Calculated properties

pristine Mo(110), surface Mo atom (bonded to 10 Mo, and to Hf of the adsorbate; 0.1 Å below the adsorbate-free surface's top heavy atom) beside intact adsorbed Hf(OiPr)4, at a coverage of 0.65/nm²; r²SCAN ΔSCF on r²SCAN+rVV10 geometries (remark: its lab check passed, but had no case like this); core-level Mo 3d5/2 binding energy (from the Fermi level, calibrated to one measured line) 227.41 eV; core-level Mo 3d5/2 binding-energy shift (relative to the substrate's own line) -0.49 eV; initial-state part of the Mo 3d5/2 shift (relative to the substrate's own line) -0.45 eV; final-state (screening) part of the Mo 3d5/2 shift (relative to the substrate's own line) -0.04 eV